Simulation summary

Q: What does PBE+D3(BJ) give for a sheet of Sn3SeS5 (remark: doubtful: it includes the strain energy of another functional's geometry)?
A: The mixing energy relative to isostructural SnSe2 and SnS2 sheets is 2.304 meV per atom.

Task: estimate the PET-OMat-S (machine-learned potential) result for a two-dimensional structure of ordered SnSe1.25S0.75 (remark: doubtful: the cell and its end members may not have kept one structure).
Answer: mixing energy relative to isostructural SnSe2 and SnS2 sheets 6.578 meV per atom